Simulation summary

Crystal, Case, Method, Remark, Offset of the solid's Fermi-referenced Hf 4f binding energy from the vacuum-referenced Hf 4f ionization energy of gaseous HfF₄ [eV]
TiN(001)/m-HfO₂(010)/TiN(001) stack, Hf atom (bonded to 4 O at 1.94 to 2.08 Å and 1 F at 2.06 Å; bonded to the added F; 3.4 Å into the monoclinic HfO2(010) from the electrode's outer plane) at interstitial F (2.0 Å into the monoclinic HfO2(010) from the electrode's outer plane) in a stack, PBEsol ΔSCF on r2SCAN geometries, "atoms' shifts narrowly missed their lab check; one small model of the interface; the stack has a lower, rebuilt form; includes a wider rearrangement of the stack; atoms move off their sites; a final state screened by an electron from the metal, up to 1 eV under the poorly screened one; the oxide's binding energies are probably too high", -7.98